PdSe2 (P21/c); r²SCAN+rVV10 with HSE06 band edges; p-type limit of E$_F$ − E$_V$ -1.14 eV; n-type doping limit below the CBM -0.31 eV
Sb$_2$S$_3$ (C2/m, #12); r²SCAN+rVV10 with HSE06 band edges; p-type limit of E$_F$ − E$_V$ 0.59 eV; n-type doping limit below the CBM 0.42 eV
Ba$_2$GeP$_2$ (P2$_1$/c, #14); r²SCAN+rVV10 with HSE06 band edges; p-type limit of E$_F$ − E$_V$ -0.16 eV; n-type doping limit below the CBM -0.50 eV
rock-salt PbTe (Fm-3m); r²SCAN+rVV10 with HSE06 band edges; p-type limit of E$_F$ − E$_V$ -0.34 eV; n-type doping limit below the CBM 0.04 eV
BaMg(CO3)2 (R-3c); r²SCAN with HSE06 band edges (remark: only lower bounds); p-type limit of E$_F$ − E$_V$ 0.80 eV; n-type doping limit below the CBM 2.01 eV
kesterite Ag2ZnGeS4 (I-4, tetragonal); r²SCAN with HSE06 band edges; p-type limit of E$_F$ − E$_V$ 0.20 eV; n-type doping limit below the CBM 0.57 eV
perovskite CaHfS$_3$; r²SCAN with HSE06 band edges; p-type limit of E$_F$ − E$_V$ 0.63 eV; n-type doping limit below the CBM -0.25 eV
cuprite (Cu$_2$O); r²SCAN with HSE06 band edges; p-type limit of E$_F$ − E$_V$ -0.87 eV; n-type doping limit below the CBM 0.49 eV
ZnBeTe$_2$ (Pmn2$_1$, #31); r²SCAN+rVV10 with HSE06 band edges; p-type limit of E$_F$ − E$_V$ -0.85 eV; n-type doping limit below the CBM 0.87 eV
BaDy$_2$PdO$_5$ (P4/mbm, #127); r²SCAN with HSE06 band edges (remark: only lower bounds); p-type limit of E$_F$ − E$_V$ 0.75 eV
Zn$_3$In$_2$Se$_6$ (R3, #146); r²SCAN+rVV10 with HSE06 band edges; p-type limit of E$_F$ − E$_V$ 0.71 eV; n-type doping limit below the CBM 0.22 eV
alpha-B (R-3m); r²SCAN with HSE06 band edges; p-type limit of E$_F$ − E$_V$ -1.16 eV; n-type doping limit below the CBM -0.46 eV
MgBeO$_2$ (Pna2$_1$, #33); r²SCAN with HSE06 band edges (remark: only lower bounds); p-type limit of E$_F$ − E$_V$ 0.62 eV
BaLaAuTeSe$_2$ (Cmcm, #63); r²SCAN+rVV10 with HSE06 band edges; p-type limit of E$_F$ − E$_V$ -0.17 eV; n-type doping limit below the CBM 0.73 eV
Y4Zr3O12 (P-1); r²SCAN with HSE06 band edges; p-type limit of E$_F$ − E$_V$ 1.79 eV; n-type doping limit below the CBM 1.00 eV
half-Heusler ScPtSb (F-43m); r²SCAN with HSE06 band edges; p-type limit of E$_F$ − E$_V$ -1.36 eV; n-type doping limit below the CBM -0.16 eV
Cu$_2$Al$_2$Te$_3$S (C2, #5); r²SCAN+rVV10 with HSE06 band edges; p-type limit of E$_F$ − E$_V$ -0.15 eV; n-type doping limit below the CBM 1.14 eV
MgBeSi$_2$P$_4$ (I$\bar{4}$, #82); r²SCAN with HSE06 band edges; p-type limit of E$_F$ − E$_V$ 0.79 eV; n-type doping limit below the CBM -0.23 eV
CdInAsS (R3m, #160); r²SCAN+rVV10 with HSE06 band edges; p-type limit of E$_F$ − E$_V$ 0.03 eV; n-type doping limit below the CBM -0.51 eV
kermesite (Sb$_2$OS$_2$); r²SCAN+rVV10 with HSE06 band edges; p-type limit of E$_F$ − E$_V$ 0.77 eV
BaCu2GeS4 (P3121); r²SCAN with HSE06 band edges; p-type limit of E$_F$ − E$_V$ 0.15 eV; n-type doping limit below the CBM 1.06 eV
BiSb3Se6 (P21/m); r²SCAN+rVV10 with HSE06 band edges; p-type limit of E$_F$ − E$_V$ -0.14 eV; n-type doping limit below the CBM 0.20 eV
X2-Y2SiO5 (C2/c); r²SCAN with HSE06 band edges; p-type limit of E$_F$ − E$_V$ 1.08 eV; n-type doping limit below the CBM 0.56 eV
ordered Sr$_{0.25}$Ca$_{0.75}$Te (Cmmm, #65); r²SCAN+rVV10 with HSE06 band edges; p-type limit of E$_F$ − E$_V$ -0.51 eV; n-type doping limit below the CBM -1.10 eV
Mg$_2$In$_2$Se$_5$ (P$\bar{3}$m1, #164); r²SCAN+rVV10 with HSE06 band edges; p-type limit of E$_F$ − E$_V$ 0.89 eV; n-type doping limit below the CBM -0.02 eV
huntite-type NdGa$_3$(BO$_3$)$_4$; r²SCAN with HSE06 band edges; p-type limit of E$_F$ − E$_V$ 1.38 eV
reidite (ZrSiO$_4$); r²SCAN with HSE06 band edges (remark: only lower bounds); p-type limit of E$_F$ − E$_V$ 1.24 eV; n-type doping limit below the CBM 0.40 eV
Ag$_2$SnSe$_3$ (Imm2, #44); r²SCAN+rVV10 with HSE06 band edges; p-type limit of E$_F$ − E$_V$ -0.43 eV; n-type doping limit below the CBM -0.49 eV
chalcopyrite InGaP2 (I-42d); r²SCAN with HSE06 band edges; p-type limit of E$_F$ − E$_V$ -0.45 eV; n-type doping limit below the CBM -0.34 eV
ullmannite-type IrSbSe (P213); r²SCAN with HSE06 band edges; p-type limit of E$_F$ − E$_V$ -0.14 eV; n-type doping limit below the CBM -0.27 eV
ordered Sr$_{0.75}$Ca$_{0.25}$O (Cmmm, #65); r²SCAN with HSE06 band edges (remark: only lower bounds); p-type limit of E$_F$ − E$_V$ 0.19 eV; n-type doping limit below the CBM 0.02 eV
ordered Hg$_{0.5}$Cd$_{0.5}$Te (P3m1, #156); r²SCAN+rVV10 with HSE06 band edges; p-type limit of E$_F$ − E$_V$ -0.31 eV; n-type doping limit below the CBM -0.45 eV